Calculated properties

LDA run on Mg-Ni-Ga compound Mg2NiGa3 (Cmcm), (010) face, 4.2 Å film finished: calculated band gap E_g = 0.0 eV
PBEsol run on Sc-Co-Pd compound Sc3Co2Pd (P4/mmm), (110) face, 4.4 Å film finished: calculated band gap E_g = 0.0 eV
MS-B86bl run on MnHf6AsP (P-6) finished: calculated band gap E_g = 0.0 eV
HSE06+D3(BJ) run on manganese cobalt sulfide MnCoS2 (P-4m2) finished: calculated band gap E_g = 0.0 eV
LDA run on lithium thallium chloride Li2TlCl3 (Immm), (010) face, 10.2 Å film finished: calculated band gap E_g = 3.8 eV
HISS run on Ba2CdZnO2S2 (P3m1), (11-20) surface, 10.2 Å film finished: calculated band gap E_g = 3.9 eV
HISS run on NpSeO5 (P21/m), sheet, 2 layers (remark: doubtful: the result may owe much to the strain of another method's geometry) finished: calculated band gap E_g = 4.4 eV
PBEsol run on lanthanum palladium nickel germanide LaPdNiGe2 (P4/nmm), (100) face, 4.2 Å film finished: calculated band gap E_g = 0.0 eV